Simulation summary

AlN, Al-site Y complexed with the Al vacancy, μ$_{tot}$(q = +1) = 2 μB, μ$_{tot}$(q = 0) = 3 μB, q = +1 in a metastable atomic configuration by DD-r²SCAN (remark: the same atoms are lower as another defect; may be a broken-symmetry spin state; the spin is unsure; such values missed their lab check) → full width at half maximum of the emission band at 0 K for electron capture at charge +1 0.38 eV
clean Si$_{0.75}$Ge$_{0.25}$(001)-(2×1) at the in-plane lattice constant of Si (−1.0% strain), reaction AsH3(g) → AsH2* + H* (dissociative adsorption) at the two atoms of one dimer (bare Si and bare Si), 2.36 nm² surface cell by transition-state theory on r²SCAN+rVV10 (remark: this method missed its lab check on barriers; one random arrangement of the alloy) → log10 of the surface reaction rate constant in s⁻¹, starting from the adsorbed state, at 1000 °C 10.4
hexagonal CdS, S-site Ge, under the most favourable growth conditions for the dopant, Δμ_Ge = 0 eV and Δμ_S = -1.57 eV relative to the elemental phases by r²SCAN+rVV10 with HSE06 band edges (remark: an unsure finite-size correction; not checked against measurements) → E$_{form}$ at the VBM (q = +4) -0.69 eV
β-Si$_{3}$N$_{4}$, Si-site Zn, charge -1, spin 1/2, about Cs symmetry, nucleus: Si with 4 N at 1.73 to 1.74 Å, 3.33 Å from the atom with the most spin, mean of 2 alike by DD-PBE0 on HSE06 geometries → ∫(ρ↑ − ρ↓) dV over the atom's Voronoi cell -0.001 electrons
Si, substitutional Ge atom complexed with a native Si interstitial, charge +1, spin 1/2, about Cs symmetry, nucleus: Si with 3 Si at 2.37 to 2.39 Å and 1 Ge at 2.42 Å, 2.8 Å from the atom with the most spin by HSE06 (remark: this charge is never the stable one; the isotropic part lacks core polarization) → Fermi-contact hyperfine coupling a for silicon-29 -88.4 MHz, anisotropic ²⁹Si hyperfine constant b (A∥ = a + 2b) 0.47 MHz
hexagonal BN, B-site Pt, atoms exchanged with reservoirs of the pure elements by r²SCAN+rVV10 with HSE06 band edges (remark: not converged with the cell's size; not checked against measurements) → defect formation energy at mid-gap 9.13 eV, ground-state defect charge for E$_{F}$ − E$_{V}$ = E$_{g}$/2 0.00 e
bare CoSi$_{2}$(111) slab whose topmost trilayer is Si–Co–Si, N atom (bonded to 2 H and N) of intact adsorbed N2H4, areal coverage of 0.91 per square nanometer by RPBE ΔSCF on r²SCAN+rVV10 geometries (remark: not checked against measurements) → ΔBE(N 1s) vs. N bonded to 2 H and N in N$_{2}$H$_{4}$(g) after adding Φ of the adsorbate-free surface -1.04 eV
polar orthorhombic (Pca21) ZrO2 with Fe on 18.8% of the cation sites and compensating vacancies on 4.69% of the O sites, stress-free, one quasi-random Zr26Fe6O61 cell by r²SCAN+rVV10 → one third of the trace of the static dielectric tensor at fixed strain 31.8, ε$_{11}$^S (static, a = long axis) 23.7, clamped static relative permittivity along b 29.4, ε$_{33}$^S (static, polar axis c) 42.2
MgCp2 adsorbed on amorphous InGaZnO4 with 6.9 OH per nm², coverage 0.86 per nm², intact by RPBE-D3//r²SCAN+rVV10 (remark: not checked against measurements; partly dissociated, with a bond stretched by over 18%; one small patch, and a learned potential made the glass; the surface is metastable, as it has a lower form; a bond of the surface opens) → adsorption energy (negative if bound) -1.93 eV
shorted PbTiO$_{3}$-based FeCAP (P4mm phase, (001) orientation) with Pd(001) electrodes, 17 cation planes thick, ending in TiO2, fcc Pd strained to fit the film, abrupt single-domain model by PBEsol on r²SCAN+rVV10 geometries (remark: the same calculation in r2SCAN+rVV10 missed its lab check; carriers spilled into the film in r2SCAN+rVV10, so barriers and fields reflect a pinned band edge, not the interface; includes any change in the interface's bonding) → switching-induced shift of the electron injection barrier (P away from minus toward the electrode) 1.00 eV
zinc-blende Si$_{0.5}$Ge$_{0.5}$ [F-43m, #216], Si-site P complexed with H in an interstitial position, an ordered alloy, charge 0, C3v symmetry, local vibrational mode: the highest of 2, mainly a stretch of P-H by r2SCAN (remark: may depend on the cell's size and k-points; rough, as the stretch pulls hard on its neighbours) → mode frequency (harmonic) 1775 cm^-1, wavenumber ν̃ in the harmonic approximation for ²H on the defect's H site 1269 cm^-1
H$_{2}$* → 2 H* on acac-precovered Ru(0001) (2.5 acac/nm²), 1.59 nm² cell, acac: acetylacetonate by rev-vdW-DF2 (remark: not checked against measurements) → surface reaction energy ΔE, each adsorbate in its own cell -0.78 eV
bare W(110) versus amorphous Si$_{3}$N$_{4}$ with 4.3 NH$_{2}$ and 4.3 NH per nm², initial uptake of tetrakis(dimethylamido)hafnium after the inhibitor p-toluidine (100 Pa; a full layer wherever it stays), 10 Pa precursor partial pressure by transition-state theory on r²SCAN+rVV10 (no better than guessing on published processes) (remark: this method missed its lab check on sticking probabilities; first steps on ideal surfaces, not a film's selectivity; one patch of a glass that a learned potential made; the slab has a lower form; this approach missed its lab check on selectivity) → log10[uptake rate on W(110) / uptake rate on Si$_{3}$N$_{4}$] at 150 °C -5.0, log10[uptake rate on W(110) / uptake rate on Si$_{3}$N$_{4}$] at 250 °C -4.4, log10[uptake rate on W(110) / uptake rate on Si$_{3}$N$_{4}$] at 350 °C -3.8
gas-phase dissociative electron attachment e⁻ + Me2SO → CH3S(O)CH2⁻ + H, parent molecule: dimethyl sulfoxide by ωB97M-V//ωB97X-D3(BJ) (remark: not checked against measurements) → minimum energy thermochemically required for the reaction at 0 K 2.67 eV
α-cristobalite SiO2(101) with 4.9 single silanols per nm², reaction O-AlMe2* + O → O-AlMe(CH2)* + OH (hydrogen abstraction by a radical; following O-H* + AlMe3 → O-AlMe2* + CH4; the grafted Al is bonded to one O and one OH of the surface), 1.63 nm² cell by RPBE//r²SCAN+rVV10 (remark: not checked against measurements; its electronic state is in doubt) → energy of the adsorbed products relative to the separated reactants, before desorption -0.55 eV, desorption energy E$_{des}$ (gaseous product) 0.26 eV
intermediate in the aqueous cleavage of the Si-N bond of Si(OH)3-NHSiH3 (a cluster model of silicon nitride) by HCl, 3 further explicit waters, etchant at 1 mol/L, its parts already together, associative path; at this point: adduct by ωB97M-V/SMD//B3LYP-D4 → Si-N Wiberg bond order (bond to the leaving group) 0.48, intrinsic atomic orbital partial charge on the central silicon atom 1.77 e, charge of the departing N atom in the intrinsic atomic orbital basis -0.94 e, Si–Cl Wiberg index for the newly created bond 0.50
dissociative electron attachment to gas-phase CuI yielding I⁻ and Cu by ωB97M-V//ωB97X-D3(BJ) (remark: not checked against measurements) → minimum energy thermochemically required for the reaction at 0 K -0.14 eV
reaction hfac* → CF3C(O)CC(CF3)O* + H* on Al-terminated θ-CuAl2(001), hfac: hexafluoroacetylacetonate by harmonic transition-state theory on r²SCAN+rVV10//rev-vdW-DF2 (remark: the same calculation in rev-vdW-DF2 missed its lab check on barriers; the surface itself rearranges; the saddle has no imaginary mode on a rigid slab; a much lower path may exist) → decadic logarithm of the forward rate coefficient in s⁻¹ at 200 °C -7.8, decadic logarithm of the forward rate coefficient in s⁻¹ at 300 °C -4.1, decadic logarithm of the forward rate coefficient in s⁻¹ at 400 °C -1.5
*Ta(NH$_{2}$)Br$_{3}$ + *H → *Ta(NH$_{2}$)Br$_{2}$ + *HBr step over N-terminated ε-phase TaN(10-11) by optB88-vdW//rev-vdW-DF2 (remark: the same calculation in rev-vdW-DF2 missed its lab check; the surface itself rearranges; only an estimate, as no saddle converged) → E$_{a}$ relative to separately adsorbed reactants 5.98 eV
ZrO2 [P42/nmc], P on O's site by r²SCAN with HSE06 band edges (remark: an unsure finite-size correction; the host's gap may be too narrow; this method missed its lab check) → (+7/+1) defect level above the top of the valence band 3.60 eV, (+7/+1) defect level below the bottom of the conduction band 2.11 eV
Cu$_{2}$O(100) with a bridging OH density of 5.6 nm⁻², as a model of the native oxide on Cu, reaction O-H* + Ru(EtCp)(NC4H4) → O-Ru(EtCp)* + pyrrole (Ru(EtCp)(NC4H4) = (ethylcyclopentadienyl)(pyrrolyl)ruthenium), 1.43 nm² supercell by r²SCAN+rVV10 → lower limit of the transition-state imaginary frequency 992 cm^-1, zero-point vibrational energy (ZPVE) correction to the transition-state energy vs separated reactants -0.09 eV
bilayer of a-Al$_{2}$O$_{3}$ on top of a-SiO$_{2}$, O vacancy (charge +2; 0.5 Å into the amorphous SiO2 from the interface; nearest its centre are Al at 2.1 Å, O at 2.5 Å and Si at 2.6 Å) in a stack by PBEsol on HSE06 geometries (remark: atoms' shifts narrowly missed their lab check; one small model of the interface) → defect-induced chemical shift of the oxygen 1s binding energy (initial state, one atom, lower-valued of 2 environments at 2.8 Å from the defect centre) 1.19 eV, initial-state contribution to the defect-induced O 1s binding-energy shift ΔE$_{B}$ of an individual atom 2.8 Å from the defect center (algebraically higher of 2 distinct shifts at that distance) 1.27 eV, initial-state contribution to the defect-induced Al 2p binding-energy shift of an atom 3.1 Å from the defect's center 1.33 eV, initial-state contribution to the defect-induced Al 2p binding-energy shift of an atom 3.3 Å from the defect's center 1.10 eV, defect-induced chemical shift of the oxygen 1s binding energy (initial state, one atom, lower-valued of 2 environments at 3.3 Å from the defect centre) 1.27 eV, initial-state contribution to the defect-induced O 1s binding-energy shift ΔE$_{B}$ of an individual atom 3.3 Å from the defect center (algebraically higher of 2 distinct shifts at that distance) 1.41 eV
*BHOCH(CH$_{2}$N(CH$_{3}$)$_{2}$)(CH$_{3}$) → *BOCH(CH$_{2}$N(CH$_{3}$)$_{2}$)(CH$_{3}$) + *H over Ni(111) by optB88-vdW//rev-vdW-DF2 (remark: the same calculation in rev-vdW-DF2 missed its lab check) → energy barrier for the surface reaction from the adsorbed initial state 0.13 eV
clean W(110) surface versus an a-SiO$_{2}$ surface with 4.1 OH groups per nm², initial uptake of (cyclopentadienyl)tris(dimethylamido)hafnium after the inhibitor 1,2,4-triazole (100 Pa; a full layer wherever it stays), 10 Pa precursor partial pressure by transition-state theory on optB88-vdW//r²SCAN+rVV10 (no better than guessing on published processes) (remark: r2SCAN+rVV10 missed its lab check on sticking probabilities; first steps on ideal surfaces, not a film's selectivity; one patch of a glass that a learned potential made; the limits are for a further step that takes 1 s or no time; the slab has a lower form; this approach missed its lab check on selectivity; uptake on W(110) is rough) → lower limit of log10 r$_{uptake}$(W(110)) − log10 r$_{uptake}$(SiO$_{2}$) at 150 °C -4.9, maximum log10 ratio of uptake rates, W(110) over SiO$_{2}$, at 150 °C (upper bound) 0.0